Calculations on a missing Si atom near the SiO2/4H-SiC(11-20) interface (5.3 Å into the 4H-SiC from interface 1, at a site bonded to 4 C) with HSE (remark: one site in one model; the defect moves or rebonds away from this site; this method missed its lab check) yield a thermodynamic charge-state transition energy (+2/+1) measured from the valence band top of 4H-SiC of 1.28 eV, a (+2/+1) level below E_C of 4H-SiC of 1.86 eV, a thermodynamic charge-state transition energy (+2/+1) measured from the valence band top of amorphous SiO2 of 3.66 eV, an E_C − E_t (+2/+1, a-SiO2) of 3.81 eV, a thermodynamic charge-state transition energy (+1/-1) measured from the valence band top of 4H-SiC of 2.01 eV and a (+1/-1) level below E_C of 4H-SiC of 1.13 eV.